When Sn2ZrTiO6 [Amm2] (-0.75% biaxial strain in the (001) plane) is calculated with r²SCAN, the lattice parameter a is 7.780 Å, the lattice parameter b is 5.772 Å, the lattice parameter c is 6.090 Å, the D_calc is 5.738 g/cc, the mean nearest-neighbour distance is 1.961 Å and the min. Sn–1NN distance is 2.166 Å.

We ran r²SCAN on ordered MgS0.5Te0.5 [P4/mmm] and found that its lattice parameter a is 3.983 Å, its lattice parameter c is 5.585 Å, its D_calc is 3.903 g/cc, its mean nearest-neighbour distance is 2.793 Å, its min. Te–1NN distance is 2.793 Å and its d_max from Te to its first coordination shell is 2.816 Å.

When HfTiCl6 [P312] (at 3 GPa) is calculated with PBE+D3(BJ), the lattice parameter a is 5.913 Å, the lattice parameter c is 5.626 Å, the D_calc is 4.280 g/cc and the mean nearest-neighbour distance is 2.444 Å.

When La3FeAl2O9 [P4/mmm] (+2.4% biaxial strain in the (001) plane) is calculated with GGA-PBEsol, the lattice parameter a is 3.863 Å, the lattice parameter c is 11.20 Å, the D_calc is 6.662 g/cc, the mean nearest-neighbour distance is 2.052 Å, the min. Al–1NN distance is 1.846 Å and the d_max from Al to its first coordination shell is 1.932 Å.

When Ti2SO [Imm2] (uniaxially strained by +2% along [100]) is calculated with GGA-PBEsol, the lattice parameter a is 3.045 Å, the lattice parameter b is 6.066 Å, the lattice parameter c is 5.290 Å, the D_calc is 4.887 g/cc, the mean nearest-neighbour distance is 2.255 Å and the min. O–1NN distance is 2.224 Å.

When InAlP2 [P3m1] (+0.5% biaxial strain in the (0001) plane) is calculated with GGA-PBE, the lattice parameter a is 4.061 Å, the lattice parameter c is 13.28 Å, the D_calc is 3.567 g/cc, the mean nearest-neighbour distance is 2.450 Å, the min. P–1NN distance is 2.383 Å and the d_max from P to its first coordination shell is 2.586 Å.

When Zn2Cr3FeO8 [C2/m] is calculated with PBE+U, the lattice parameter a is 10.37 Å, the lattice parameter b is 6.016 Å, the lattice parameter c is 6.005 Å and the conventional unit-cell parameter β is 125.3 °.

When HfTa2Nb3C6 [Cm] (-1.5% biaxial strain in the (100) plane) is calculated with GGA-PBEsol, the lattice parameter a is 16.55 Å, the lattice parameter b is 3.112 Å, the lattice parameter c is 5.393 Å, the D_calc is 11.26 g/cc, the mean nearest-neighbour distance is 2.208 Å and the min. Ta–1NN distance is 2.198 Å.